Simulation summary

At the r2SCAN level, the (101) surface of Sc5Zn4Al [P4/mmm] (13.0 Å film) shows a density of states within about 0.2 eV of the Fermi level of 0.854 states/eV per atom.

At the r²SCAN+SOC level, AuAg₈(110) [I4/mmm, tetragonal] (18.2 Å slab) shows a density of states within about 0.2 eV of the Fermi level of 0.252 states/eV per atom.

At the r2SCAN level, PdIn₂(010) [Fddd, orthorhombic] (12.3 Å slab) shows a density of states within about 0.2 eV of the Fermi level of 0.416 states/eV per atom.

According to r2SCAN, MgScNi [P-62m] has a density of states within about 0.2 eV of the Fermi level of 0.866 states/eV per atom.

At the r²SCAN+SOC level, WTiSi₂C₄ [P3m1, trigonal] shows a density of states within about 0.2 eV of the Fermi level of 0.285 states/eV per atom.

According to r²SCAN+D3(BJ)-ATM, MgSc₂N(112̄0) [P6₃/mmc, hexagonal] (6.4 Å slab) has a density of states within about 0.2 eV of the Fermi level of 0.981 states/eV per atom.

According to PBEsol, YRh₂Zn₂(101) [P4/mbm, tetragonal] (11.2 Å slab) has a density of states within about 0.2 eV of the Fermi level of 0.422 states/eV per atom.

According to PBEsol, LaPd₄In₂(101) [I4/mmm, tetragonal] (13.1 Å slab) has a density of states within about 0.2 eV of the Fermi level of 0.494 states/eV per atom.

According to r2SCAN, the (110) surface of Pt5Pd [P4/mmm] (7.8 Å film) has a density of states within about 0.2 eV of the Fermi level of 1.624 states/eV per atom.

At the PBEsol level, PtAg(101̄1) [R3̄m, rhombohedral] (7.2 Å slab) shows a density of states within about 0.2 eV of the Fermi level of 1.054 states/eV per atom.

According to PBEsol, Mg₃Y₃IrZn₂(101̄0) [P6̄2m, hexagonal] (12.3 Å slab) has a density of states within about 0.2 eV of the Fermi level of 1.093 states/eV per atom.

At the mTASK level, a (110) surface slab of Sc₂ZrZn (around 9 Å in thickness, indices relative to the ordered structure's axes, outermost Sc exchanged for Y) shows a density of states within about 0.2 eV of the Fermi level of 0.859 states/eV per atom.

According to N12, Sc₂NbZn(110) [P4/mmm, tetragonal] (4.3 Å slab) has a density of states within about 0.2 eV of the Fermi level of 1.052 states/eV per atom.

According to LDA, TiV(001) [P4/nmm, tetragonal] (12.9 Å slab) has a density of states within about 0.2 eV of the Fermi level of 1.615 states/eV per atom.

According to HSE06, LaPd₄Sn₂(001) [P4₂/mnm, tetragonal] (10.6 Å slab) has a density of states within about 0.2 eV of the Fermi level of 0.604 states/eV per atom.

According to r2SCAN, the (101) surface of Ti2Ni2Ga [P4/mbm] (9.6 Å film) has a density of states within about 0.2 eV of the Fermi level of 0.697 states/eV per atom.